First-principles data

| Formula | Case | Functional | Remark | Energy gain per atom on clustering of isolated adatoms (positive if clustering is favourable) [eV] | Formation energy per atom relative to the bulk metal [eV] | E_bind per atom, free-atom reference (positive = stable) [eV] |
|---|---|---|---|---|---|---|
| 3-atom Ir cluster on TiN(111), with a full layer of O in the places of the next N, and H on one O in three | most stable structure located, not reacted with the substrate | RPBE | the same calculation in r2SCAN+rVV10 missed its lab check; rests on an intact structure that is metastable against reacting with the surface; an idealized termination | 2.37 | 3.40 | 3.13 |